compound, symmetry, theory, result
hexagonal MoTa3N4, No. 187, r²SCAN, mean atomic volume 10.6 Å^3/atom
orthorhombic RuLaC2, No. 38, PET-OMat-S (machine-learned potential), formation energy from the elements -0.21 eV per atom
orthorhombic ordered Ge0.25Sn0.625Si0.125, No. 35, GGA-PBEsol, mean atomic volume 31.4 Å^3/atom
tetragonal AuTiSi2, No. 123, r²SCAN, formation energy from the elements -0.18 eV per atom